| formula | case | functional | remark | result |
|---|---|---|---|---|
| In-Ga-Zn oxide (amorphous, 1:2:1 metal atomic ratio) | no defects | LAK on r2SCAN geometries | such values missed their lab check; a learned potential made the glass | mean size of the quadrupole coupling C_Q of ¹⁷O (mean over 8 quenched samples) 3.87 MHz; mean size of the quadrupole coupling C_Q of ¹⁷O (lowest of 8 quenched samples) 3.69 MHz; mean size of the quadrupole coupling C_Q of ¹⁷O (highest of 8 quenched samples) 4.07 MHz; scatter (1σ) of the mean size of the quadrupole coupling C_Q of ¹⁷O (over 8 quenched samples) 0.14 MHz; mean size of the quadrupole coupling C_Q of ⁶⁷Zn (mean over 8 quenched samples) 23.0 MHz; mean size of the quadrupole coupling C_Q of ⁶⁷Zn (lowest of 8 quenched samples) 18.2 MHz |
| amorphous InGaZnO₄ generated with a cooling rate of 3 K/ps | 96 O atoms, sample 6, generated by quenching, no defect introduced | LAK on r2SCAN geometries | such values missed their lab check; a learned potential made the glass | mean size of the quadrupole coupling C_Q of ¹⁷O (over all) 3.40 MHz; mean size of the quadrupole coupling C_Q of ¹⁷O (over the 47 bonded to 3 metals) 4.41 MHz; mean size of the quadrupole coupling C_Q of ¹⁷O (over the 49 bonded to 4 metals) 2.44 MHz |